Calculated properties

r²SCAN predicts that an orthorhombic sodium orthotantalate(110) slab in Pmn21, No. 31 has a surface energy per unit area of 0.41 J m⁻².
r2SCAN+rVV10 predicts that an orthorhombic Be1 Te4 Y2(001) slab in Pnma, No. 62 has a surface energy per unit area of 0.53 J m⁻².
r²SCAN gives a tetragonal Be8 Ge7 P16 Ru1(201) slab in P-4, No. 81 (remark: may be polar) a surface energy per unit area of 1.24 J m⁻².
r2SCAN+rVV10 predicts that a hexagonal titanium sesquisulfide(0001) slab in P63/mmc, No. 194 has a surface energy per unit area of 0.20 J m⁻².